Computed values

Task: estimate the GGA-PBE result for Fe on the Ni site (Fe_Ni) in orthorhombic PtNiSi2 (Pmn2_1) (dopant: Fe, 12.5%).
Answer: D(E) averaged from about 0.4 eV below to about 0.4 eV above EF 0.296 states/eV per atom

Q: What does DFT-LDA give for neutral Hf on the Nb site (Hf_Nb) in trigonal HfTaNbC3 (P3m1) (24-atom supercell)?
A: The D(E) averaged from about 0.4 eV below to about 0.4 eV above EF is 0.283 states/eV per atom.

Q: What does LAK give for Se on the N site (Se_N) (next to 6 Ti) in orthorhombic ordered Hf0.4Ti0.6N (Immm) (dopant: Se, 20%)?
A: The D(E) averaged from about 0.4 eV below to about 0.4 eV above EF is 0.495 states/eV per atom.

Q: What does GGA-PBE give for a neutral Zr vacancy defect (Vac_Zr) in cubic Zr4H7O (P-43m) (24-atom supercell) (remark: doubtful)?
A: The D(E) averaged from about 0.4 eV below to about 0.4 eV above EF is 0.256 states/eV per atom.

Task: estimate the GGA-PBEsol result for cubic Cu (copper) (Fm-3m).
Answer: D(E) averaged from about 0.4 eV below to about 0.4 eV above EF 0.316 states/eV per atom, direction-averaged ωp 9.098 eV and ρ0λ averaged over transport directions 6.553 10⁻¹⁶ Ω m²
In experiments on it, the plasma energy is 8.88 eV (Drude fit to measured dielectric function).

Task: estimate the r²SCAN result for a neutral W vacancy defect (Vac_W) (site 2 of 2) in hexagonal WN (tungsten mononitride) (P6_3/mmc) (32-atom supercell).
Answer: D(E) averaged from about 0.4 eV below to about 0.4 eV above EF 0.302 states/eV per atom

Q: What does GGA-PBEsol give for B substituting for C in HfWC (P3m1) (1 in 9)?
A: The D(E) averaged from about 0.4 eV below to about 0.4 eV above EF is 0.512 states/eV per atom.

Task: estimate the DFT-LDA result for Sc2SeTe2 (P-6m2) (remark: doubtful).
Answer: D(E) averaged from about 0.4 eV below to about 0.4 eV above EF 0.129 states/eV per atom

Q: What does revTPSS give for Ta2AsP (Imm2) (remark: doubtful: the average over energy may be far from the value at the Fermi level itself, and can even change the other way)?
A: The D(E) averaged from about 0.4 eV below to about 0.4 eV above EF is 0.198 states/eV per atom.

Task: estimate the GGA-PBEsol result for S substituting for B in Ni2B (I4/mcm) (25% S).
Answer: D(E) averaged from about 0.4 eV below to about 0.4 eV above EF 0.489 states/eV per atom

Task: estimate the rev-vdW-DF2 result for monoclinic ordered W0.25Mo0.75Te2 (Pm).
Answer: D(E) averaged from about 0.4 eV below to about 0.4 eV above EF 0.347 states/eV per atom

Q: What does DFT-LDA give for cubic Ga8P7N (Fm-3m)?
A: The D(E) averaged from about 0.4 eV below to about 0.4 eV above EF is 0.433 states/eV per atom.

Task: estimate the GGA-PBE result for rock-salt TaC (Fm-3m).
Answer: D(E) averaged from about 0.4 eV below to about 0.4 eV above EF 0.306 states/eV per atom

Task: estimate the LAK result for Ta substituting for Hf in Al4Hf2C5 (C2/m) (1 in 6).
Answer: D(E) averaged from about 0.4 eV below to about 0.4 eV above EF 0.117 states/eV per atom

Q: What does vdW-DF-C09 give for B on the C site (B_C) in tetragonal NbC (niobium carbide) (I4/mmm) (biaxial ε∥ = +1.6% on (001), doping level 1/16)?
A: The D(E) averaged from about 0.4 eV below to about 0.4 eV above EF is 0.377 states/eV per atom.

Q: What does DFT-LDA give for Al on the Si site (Al_Si) (5-fold site) in tetragonal LaIrSi3 (I4mm) (dopant: Al, 16.7%)?
A: The D(E) averaged from about 0.4 eV below to about 0.4 eV above EF is 0.315 states/eV per atom.